Calculated properties

[r²SCAN] CdBr2, sheet, +0.75% biaxial strain in its plane: lowest ω_opt(Γ) (< 0 if imaginary) = 74.96 cm^-1
[PET-MAD-S 1.6 (machine-learned potential)] BaHfNCl (R3m): isotropic shear modulus μ (Hill approximation) = 43.28 GPa, aggregate Young's modulus Y (VRH) = 105.8 GPa, elastic stiffness constant C11 = 150.5 GPa, elastic stiffness constant C12 = 49.53 GPa, elastic stiffness constant C13 = 17.24 GPa, elastic stiffness constant C33 = 114.4 GPa
[GGA-PBEsol] tetragonal PbTiO3 (P4mm), -1.5% biaxial strain in the (110) plane: calculated bandgap energy = 1.6 eV
[GGA-PBEsol] Zn2GaAl3O8 (R-3m): E_form = -2.5 eV per atom
[GGA-PBEsol] NiS (Fm-3m), +1% biaxial strain in the (001) plane, other dimensions held: electronic DOS g(E_F) = 0.668 states/eV per atom, average Fermi velocity = 6.826 10⁵ m/s, strain energy = 2.563 meV/atom, average of the two in-plane principal stresses (tension taken as positive) = 3.621 GPa
[rev-vdW-DF2] LiO8 (C2/m), +1% biaxial strain in the (001) plane: volume = 11 Å^3/atom
[GGA-PBE] antifluorite Rb2Se (remark: without LO-TO splitting): top zone-centre optical mode = 93 cm^-1
[GGA-PBE] In6SbAs5 (P3m1), -3% uniaxial strain along [0001]: volume = 30 Å^3/atom
[GGA-PBE] ScNbO4 (P-4m2), at 2 GPa (remark: doubtful): electron effective mass = 0.63 m₀
[r²SCAN] ordered PbSn0.5Ge0.5 (P-4m2): density of states N(E) averaged over approximately E_F ± 0.2 eV = 0.172 states/eV per atom, average Fermi velocity = 6.623 10⁵ m/s, isotropic shear modulus μ (Hill approximation) = 17.79 GPa, aggregate Young's modulus Y (VRH) = 46.15 GPa, elastic stiffness constant C11 = 64.02 GPa, elastic stiffness constant C12 = 19.99 GPa
[revPBE] Pt3PdGe2Si2 (Pm), +1.5% biaxial strain in the (010) plane, other dimensions held: calculated bandgap energy = 0.0 eV
[PBE+D3(BJ)] LiTi3S6 (P-3m1), +3% biaxial strain in the (0001) plane, other dimensions held: average nearest-neighbour interatomic distance = 2.451 Å, d_min(Li–first shell) = 2.540 Å, longest center-to-vertex distance in the Li coordination polyhedron = 2.540 Å